We ran PET-OMAD-S (machine-learned potential) on Hg5Se4Te in #156 (-1.5% uniaxial strain parallel to [0001]) and found that its volume is 29.8 Å³/atom.

We ran rev-vdW-DF2 on C6N4 (tetracyanoethylene) in #14 (pressure: 2 GPa) and found that its volume is 13.3 Å³/atom.

We ran DFT-PBEsol on La2YMn4Sn4 in #71 (remark: not the ground state) and found that its volume is 22.1 Å³/atom.

When PdPt3In4 in #229 (-0.75% uniaxial strain parallel to [110]) is calculated with DFT-PBEsol, the volume is 17.3 Å³/atom.